DFT results

r2SCAN gives KAgSiO3 (C2/c) (remark: without LO-TO splitting) a highest Γ-point phonon frequency of 983 cm^-1.

SevenNet-0 (machine-learned potential) gives the (100) facet of Y2BiO2 (I4/mmm) (3.9 Å thin film) a surface energy σ of 0.7 J m-2.

PBEsol predicts that N substituting for O (next to 2 Al and 1 Si) in Ga2Al2SiO8 (Cm) (6.25% N) (remark: doubtful) has a computed maximum gap around the Fermi energy of 1.754 eV.

PBE predicts that a Cl substitutional on O (next to 1 Pt and 2 Ru) in RuPtO4 (Cmmm) (1/16 substitution) (remark: doubtful: it includes the strain energy of another functional's geometry) has a ΔE_sub of 2.4 eV.

PET-OMat-S (machine-learned potential) gives NiPd3Ge2Si2 (Pm) a bulk modulus B of 135 GPa.

PET-OMat-S (machine-learned potential) predicts that RhCoAl2 (P4/mmm) has a bulk modulus B of 180 GPa.

PBE gives a neutral O monovacancy (site 3 of 4) in LaYHf2O7 (Imma) (pure-element reservoirs, 44-atom supercell) (remark: doubtful: it includes the strain energy of another functional's geometry) an E_form of 5.9 eV.

PBEsol gives a neutral Pt self-interstitial in Pt3In7 (Im-3m) (40-atom simulation cell) a N(E) within ~0.4 eV of EF of 0.281 states/eV per atom.

MACE-MPA-0 (machine-learned potential) predicts that Y2ScTl9 (P-3m1) has an atomic volume of 27 Å³ per atom.

LDA gives the (010) surface of monoclinic ZrO2 (P21/c) (10.5 Å film) an EA of 1.9 eV. Measurements on ZrO2 (phase not stated) find an electron affinity of 2.4 eV.

PBEsol predicts that the (100) facet of HfTiO4 (hafnium titanate) (P21) (9.7 Å thin film) has a mean nearest-neighbour (NN) spacing of 1.946 Å, a vertical distance between the film's topmost and bottommost nuclei of 9.079 Å and a minimum nearest-neighbour distance of 1.780 Å.

MACE-MPA-0 (machine-learned potential) gives FeCu (P4/mmm) an atomic volume of 12 Å³ per atom.

r²SCAN+rVV10 gives a (11-20) slab of LiGaS2 (lithium thiogallate) (thickness: approx. 8 Å, indexing: ordered cell) an EA of 3.8 eV.

PBEsol predicts that a Cd substitutional on Al in RuCuAl2 (P4/mmm) (1/16 substitution) has a ΔE_sub of 1.7 eV.

PBEsol predicts that AlB2-type zirconium diboride (P6/mmm) has a (ρλ)_c of 24.33 10⁻¹⁶ Ω m².

MS2 predicts that a neutral Si monovacancy (site 12 of 15) in GeSi15 (Cm) (48-atom simulation cell) (remark: doubtful: the moment doesn't fit the electron count, so bands are partly filled on this k-mesh) has a total spin magnetic moment of the cell of 1 Bohr magnetons and a largest on-site spin moment of 0.208 Bohr magnetons.

PBE predicts that a neutral C monovacancy (site 6 of 7) in W5Mo2C7 (Cm) (pure-element reservoirs, 42-atom supercell) has an E_form of 2.2 eV.

PET-OMAD-S (machine-learned potential) predicts that a P substitutional on Ge in Si4C3Ge (Amm2) (1/4 substitution) has a ΔE_sub of -1.5 eV.

PBE gives a C substitutional on N (site 2 of 3) in Ga2Al2N3As (Pm) (16.7% C-doped) a N(E) within ~0.4 eV of EF of 0.035 states/eV per atom.

LAK gives a two-dimensional (2D) nanosheet of GeSb2SeTe3 (R3m) (layer count 1) a computed band gap of 0.6 eV.

r2SCAN predicts that the (11-20) facet of L11 PtCu (R-3m) (6.8 Å thin film) has a N(E) within ~0.2 eV of EF of 0.606 states/eV per atom.

PBE+rVV10L gives a H substitutional on O (next to 1 W) in MoWO6 (P4mm) (8.33% H-doped) a computed maximum gap around the Fermi energy of 0.415 eV and a computed energy separation between the highest filled and lowest empty states of 0.000 eV.

r2SCAN predicts that VMn7CN (P4/mmm) (remark: doubtful) has a magnetic moment of 1.7 μB per atom.

PBEsol gives the (010) facet of HfO2 (hafnium oxide) (P21212) (7.7 Å thin film) an ionisation energy of 3.8 eV.